Calculations on Zn₆CuRuSr₂ in #12 with DFT-r2SCAN yield an average bond length from Sr to its 22 closest atoms of 3.676 angstrom.